First-principles data

Within PBE, Sn3HfGe2Si2O16 (P1, triclinic) (remark: doubtful: it includes the strain energy of another functional's geometry) is found to have an enthalpy of mixing ΔH_mix from the C2 end members Sn2GeSiO8 and Hf2GeSiO8 of 8.195 meV atom⁻¹.
SnHfGeSiO8 (C2, monoclinic) was studied in PBE (remark: doubtful: it includes the strain energy of another functional's geometry), where its enthalpy of mixing ΔH_mix from the C2 end members Sn2GeSiO8 and Hf2GeSiO8 equals 12.28 meV atom⁻¹.